Simulation summary

crystal & system & method & remark & result \\
\hline
hydroxylated monoclinic HfO$_2$ ($\bar{1}$11) facet with 2.3 terminal OH and 2.3 μ-OH groups per nm² & Cl atom (in CH3Cl2Si; bonded to Si, and to Hf of the surface) of reacted SiMeCl3 (split into CH3Cl2Si (on Hf and O) and Cl (on Hf)), coverage 0.76 per nm² & r2SCAN+rVV10 & other products may be lower & interatomic distance between bonded Cl and Si atoms 2.11 Å; d(Cl–Hf_surf) 2.86 Å; vertical offset Δz from the highest non-H atom of the pre-adsorption surface 0.9 Å \\
bare β-Ga2O3(010) & Cl atom (in Cl2HSi; bonded to Si, and to Ga of the surface) of reacted SiHCl3 (split into Cl2HSi (on Ga and O) and Cl (on Ga)), coverage 0.73 per nm² & r2SCAN+rVV10 & the surface is metastable, as it has a lower form; other products may be lower & interatomic distance between bonded Cl and Si atoms 2.11 Å; d(Cl–Ga_surf) 2.60 Å; vertical offset Δz from the highest non-H atom of the pre-adsorption surface 1.9 Å \\
hydroxylated wurtzite ZnO(0001) (5.6 bridging OH/nm²) & Cl atom (bonded to Si; accepting an H bond from O) of intact adsorbed SiH2Cl2, coverage 0.92 per nm² & r2SCAN+rVV10 & the slab has an unscreened polarization field; at best metastable, as a reacted form is lower; a bond of the surface opens & interatomic distance between bonded Cl and Si atoms 2.29 Å; H···acceptor distance of the hydrogen bond accepted from O 2.19 Å; vertical offset Δz from the highest non-H atom of the pre-adsorption surface 2.8 Å \\
Ir(111), with a quarter layer of O in fcc hollows (2×2) & Cl atom (bonded to Si, and to Ir of the surface) of intact adsorbed SiMeCl3, coverage 0.98 per nm² & r2SCAN+rVV10 & at best metastable, as a reacted form is lower & interatomic distance between bonded Cl and Si atoms 2.10 Å; d(Cl–Ir_surf) 2.62 Å; vertical offset Δz from the highest non-H atom of the pre-adsorption surface 1.4 Å \\
adsorbate-free Mo (110) facet & Cl atom (bonded to Si, and to Mo of the surface; one of 2 alike) of intact adsorbed SiMeCl3, coverage 0.89 per nm² & r2SCAN+rVV10 & at best metastable, as a reacted form is lower & interatomic distance between bonded Cl and Si atoms 2.08 Å; d(Cl–Mo_surf) 2.72 Å; vertical offset Δz from the highest non-H atom of the pre-adsorption surface 2.8 Å \\
bare Si(111) reconstructed 2×2 with adatoms and rest atoms & Cl atom (bonded to Si of the surface) of reacted MoO2Cl2 (split into ClMoO2 (on Si) and Cl (on Si)), coverage 0.65 per nm² & r2SCAN+rVV10 & the real surface's full reconstruction is left out; other products may be lower & d(Cl–Si_surf) 2.09 Å; vertical offset Δz from the highest non-H atom of the pre-adsorption surface 0.9 Å \\